Computed values

compound & case & theory & remark & initial-state Zn 1s binding energy relative to the average for zinc in the defect-free film [eV] & Zn 1s binding energy shift without final-state effects, relative to the same atom in the absence of the defect [eV] \\
\hline
non-crystalline Ga-Zn oxide of metal composition Ga:Zn = 1:5 & Zn atom (bonded to 4 O; 3.09 Å from the defect) at an O vacancy holding one H (charge -1; as H on metal; the missing O was bonded to 1 Ga and 3 Zn; nearest metals Ga at 1.7 Å, Zn at 1.8 Å, Zn at 2.3 Å, Zn at 2.6 Å and Zn at 3.1 Å) & r²SCAN & not checked against measurements; a learned potential made the glass; it may ionize in a larger cell; metals trap two of the electrons, and in HSE06 such forms are almost never as stable as charge +1; without the cell's charged background, about 0.2 eV higher per unit of positive charge; with the core hole its sign may differ & -0.14 & -0.41 \\
non-crystalline Ga-Zn oxide of metal composition Ga:Zn = 2:1 & Zn atom (bonded to 4 O; 2.46 Å from the defect) at an O vacancy holding two H (charge +2; as one H on metal and a hydroxyl; the missing O was bonded to 2 Ga and 2 Zn; nearest metals Ga at 1.7 Å, Ga at 2.3 Å, Zn at 2.4 Å, Zn at 2.5 Å and Ga at 3.5 Å) & r²SCAN & not checked against measurements; a learned potential made the glass; without the cell's charged background, about 0.2 eV higher per unit of positive charge; with the core hole its sign may differ & 0.36 & 0.62 \\
a-InGaZnO (In:Ga:Zn = 3:1:1) & Zn atom (bonded to 4 O; to 5 O without the defect; 2.07 Å from the defect) at an O vacancy with one H 3.9 Å away (charge +1; as H on metal; the missing O was bonded to 1 In and 3 Zn; the metals nearest to the vacant site are Zn at 2.0 Å, Zn at 2.1 Å, Zn at 2.4 Å, In at 2.5 Å and In at 3.0 Å) & r²SCAN & not checked against measurements; a learned potential made the glass; without the cell's charged background, about 0.2 eV higher per unit of positive charge; with the core hole its sign may differ & 0.71 & 0.57 \\
amorphous In-Zn oxide (In:Zn = 1:1) & Zn atom (bonded to 3 O; to 4 O without the defect; 1.80 Å from the defect) at an O vacancy (charge 0; the missing O was bonded to 1 In and 2 Zn; nearest metals In at 1.2 Å, Zn at 1.8 Å, Zn at 1.8 Å, In at 3.4 Å and Zn at 3.5 Å) & r²SCAN & not checked against measurements; a learned potential made the glass; with the core hole its sign may differ & 0.71 & 1.00 \\
non-crystalline Ga-Zn oxide of metal composition Ga:Zn = 1:2 & Zn atom (bonded to 3 O; to 4 O without the defect; 2.82 Å from the defect) at an O vacancy with one H 3.8 Å away (charge -1; as H on metal; the missing O was bonded to 2 Ga and 1 Zn; the metals nearest to the vacant site are Zn at 1.7 Å, Ga at 1.8 Å, Zn at 2.1 Å, Zn at 2.4 Å and Zn at 2.8 Å) & r²SCAN & not checked against measurements; a learned potential made the glass; metals trap two of the electrons, and in HSE06 such forms are almost never as stable as charge +1; without the cell's charged background, about 0.2 eV higher per unit of positive charge; with the core hole its sign may differ & 1.01 & 0.32 \\
non-crystalline In-Zn oxide of metal composition In:Zn = 1:2 & Zn atom (bonded to 5 O; 2.42 Å from the defect) at an O vacancy holding two H (charge +2; as one H on metal and a hydroxyl; the missing O was bonded to 2 In and 1 Zn; nearest metals Zn at 1.9 Å, In at 2.0 Å, In at 2.0 Å, In at 3.2 Å and Zn at 3.9 Å) & r²SCAN & not checked against measurements; a learned potential made the glass; without the cell's charged background, about 0.2 eV higher per unit of positive charge; with the core hole its sign may differ & -0.30 & -0.19 \\
non-crystalline In-Zn oxide of metal composition In:Zn = 1:5 & Zn atom (bonded to 4 O; 3.49 Å from the defect) at an O vacancy (charge 0; the missing O was bonded to 1 In and 3 Zn; nearest metals Zn at 1.5 Å, Zn at 2.0 Å, Zn at 2.4 Å, In at 2.5 Å and Zn at 3.1 Å) & r²SCAN & not checked against measurements; a learned potential made the glass; with the core hole its sign may differ & 0.30 & 0.00 \\
a-InGaZnO (In:Ga:Zn = 2:1:3) & Zn atom (bonded to 3 O; 3.80 Å from the defect) at an O vacancy holding one H (charge +1; as H on metal; the missing O was bonded to 3 In and 1 Zn; nearest metals In at 2.0 Å, In at 2.1 Å, Zn at 2.5 Å, In at 2.6 Å and Zn at 3.2 Å) & r²SCAN & not checked against measurements; a learned potential made the glass; without the cell's charged background, about 0.2 eV higher per unit of positive charge; with the core hole its sign may differ & 1.05 & 0.05 \\